{"formula": "Σ5 (310)[001] symmetric tilt grain boundary of Cu3Au-type Al3Sc with substitutional W on Al sites", "case": "solute coverage of 0.95 nm⁻²", "xc": "r2SCAN meta-GGA", "remark": "not checked against measurements", "segregation energy from the same sort of site in bulk Al3Sc (negative if bound) (most stable site) [eV]": -1.50}